We ran HSE on cubic Gd3ScO (Pm-3m) (+2.4% (001) biaxial strain, out-of-plane dimension fixed) (remark: not the ground state) and found that its density of states within about 0.2 eV of the Fermi energy is 0.446 states/eV per atom, its spin polarisation near the Fermi level is 26.83 %, its largest single-site spin moment (m_max) is 7.294 Bohr magnetons, its ΔE vs. the undeformed cell is 12.46 meV per atom and its average in-plane normal stress (+ tensile, − compressive) is 3.195 GPa.